Simulation summary

formula  space group  theory  cell volume per atom [Å^3/atom]
C$_{3}$Si  No. 51  r2SCAN  8.0